Compound & Space group & Functional & Volume [Å³ per atom] \\
\hline
Pb4S2SeTe & I-42m & vdW-DF3-opt2 & 39.2 \\